An O atom (bonded to 2 Ga and 1 Zn at 1.83 to 1.94 Å) in amorphous phase of In-Ga-Zn-O with 2:2:1 cation stoichiometry (defect-free, quenched sample 8) was studied in r2SCAN with semicore states (remark: such values missed their lab check; a learned potential made the glass), where its ¹⁷O C_Q equals 5.85 MHz.
Within rev-vdW-DF2//r2SCAN+rVV10, the reaction Mo(C6H6)2 → C12H11Mo* + H* (by C-H scission) on Mo (110), bare (1.12 nm² cell) (remark: not checked against measurements; a structure isn't fully relaxed) is found to have a reaction energy from the separated reactants to the adsorbed products, with the surface annealed of -3.96 eV.
Within B2GP-PLYP-D3(BJ)//ωB97X-D3(BJ), the gas-phase dissociation Ru(acac)(CO) → Ru(CO) + acac (acac: acetylacetonato) (remark: not checked against measurements) is found to have a bond dissociation energy D_0 of 3.90 eV.
Within r²SCAN, an O atom (bonded to 1 In and 3 Zn; 3.50 Å from the defect) at an O vacancy holding two H (charge 0; as two H on metals; the missing O was bonded to 3 In; nearest metals In at 2.0 Å, In at 2.3 Å, In at 2.8 Å, Zn at 3.5 Å and Zn at 3.6 Å) in amorphous oxide of In and Zn in the atomic ratio 1:5 (remark: not checked against measurements; a learned potential made the glass; with the core hole its sign may differ) is found to have an initial-state O 1s core-level binding energy shift relative to the O average in the defect-free film of 0.27 eV and an initial-state O 1s core-level binding energy shift relative to the same atom in the defect-free structure of 0.00 eV.
the cleavage by aqueous H3PO4 of the Ta–N bond in a TaO(OH)2-NHTaO(OH)2 cluster modeling the oxidized surface of tantalum nitride (3 further explicit waters, etchant at 1 mol/L, a path on which the metal first binds the new group) was studied in ωB97M-V/SMD//B3LYP-D4 (remark: this method missed its lab check; the metal has fewer neighbors than in many solids, so may react far more easily than its film; the metal may hold too few waters; ωB97M-V's barriers on metals are below measured ones; forms with a further bridge, which can be much lower, were left out), where its maximum Gibbs energy rise from the reactants or any on- or off-path minimum to a later transition state at 25 °C equals 69.6 kJ/mol and its log10 k (Eyring, per bond, k in s⁻¹, 25 °C, 1 M etchant) equals 0.6.
Ge–Si oxidation by H2O2(aq) in SiGe modeled as the GeH2(SiH3)-SiH3 cluster (3 further explicit waters, etchant at 1 mol/L, multistep oxidation) was studied in LC-ωPBE-D3(BJ)/SMD//B3LYP-D4 (remark: this method missed its lab check; the change with temperature is unreliable; ωB97M-V's barriers for Ge and SiGe are far above those from measured etch rates), where its log10 k (Eyring, per bond, k in s⁻¹, 80 °C, 1 M etchant) equals -10.8.
An O atom (bonded to 1 In and 2 Ga; 3.19 Å from the defect) at interstitial H (charge -1; as H on metal; nearest metals Ga at 1.5 Å, Zn at 2.7 Å, Ga at 2.8 Å, Ga at 3.0 Å and In at 3.0 Å) in a-InGaZnO4 (low density, 5.24 g/cc) was studied in r²SCAN (remark: not checked against measurements; a learned potential made the glass; usually not the lowest form at this charge; without the cell's charged background, about 0.2 eV higher per unit of positive charge; with the core hole its sign may differ), where its initial-state O 1s core-level binding energy shift relative to the O average in the defect-free film equals -0.08 eV and its initial-state O 1s core-level binding energy shift relative to the same atom in the defect-free structure equals -0.18 eV.
An O atom (neighbours Ga at 1.85 Å (which has 4 O), Ga at 1.94 Å (4 O), Ga at 1.98 Å (4 O); 2.43 Å from the defect) at an O vacancy (charge +2; the missing O was bonded to 2 In and 1 Ga; nearest metals Ga at 2.0 Å, Ga at 2.4 Å, In at 2.4 Å, In at 3.0 Å and Ga at 3.0 Å) in amorphous In-Ga-Zn oxide (In:Ga:Zn = 1:3:2) (1 eV broadening, energy scale calibrated to ZnO's measured peak) was studied in r2SCAN with half a core hole (remark: such values missed their lab check; a learned potential made the glass; includes a lasting rearrangement of the glass), where its oxygen K-edge photoabsorption onset (defined by σ reaching 0.25 Mb) equals 532.90 eV, its absorption-weighted mean photon energy ⟨E⟩ at the O K edge from 528 to 548 eV equals 538.82 eV, its position of the 1st of 2 absorption peaks at the O K edge equals 537.4 eV and its O K-edge XAS peak position (peak 2 of 2) equals 545.0 eV.